DFT results

According to HSE06-D3(BJ)//r2SCAN+rVV10, the reaction CH3* → CH3(g) (desorption of a radical) at a surface Ga atom on otherwise clean GaAs(110) (a neighbouring As bears nothing, 1.35 nm² cell) (remark: not checked against measurements) has a desorption energy of 1.43 eV.
According to r2SCAN+rVV10, the reaction NH2* → NH2(g) (desorption of a radical) at a surface C atom on otherwise hydrogen-covered 4H-SiC(000-1) (next to an H-covered C atom, in-plane cell area 0.98 nm²) (remark: not checked against measurements) has a desorption energy of 3.31 eV.
At the r2SCAN+rVV10 level, the reaction CH3* → CH3(g) (desorption of a radical) at a surface P atom on hydrogen-covered InP (001) surface with 2×2 periodicity, apart from the reaction site (one H on each dimer, a neighbouring P bears H, 1.39 nm² cell) (remark: not checked against measurements) shows a desorption energy of 2.96 eV.
At the r2SCAN+rVV10 level, the reaction CH3* → CH3(g) (desorption of a radical) at a surface Ga atom on otherwise clean GaP(001)-2×4 with mixed dimers (a neighbouring P bears nothing, 2.36 nm² cell) (remark: not checked against measurements) shows a desorption energy of 1.36 eV.
According to rev-vdW-DF2//r2SCAN+rVV10, the reaction H* → H(g) (desorption of a radical) at a surface Ga atom on H-covered GaN(0001) surface (H coverage of 3/4 monolayer, surface supercell of 1.05 nm²) (remark: not checked against measurements) has a desorption energy of 3.59 eV.
According to r2SCAN+rVV10, the reaction Cl* → Cl(g) (desorption of a radical) at a surface As atom on otherwise clean GaAs(001)-c(4×4)β (a neighbouring As bears nothing, the dimer is the middle one of its block, 1.28 nm² cell) (remark: not checked against measurements; the surface rearranged as it relaxed) has a desorption energy of 1.94 eV.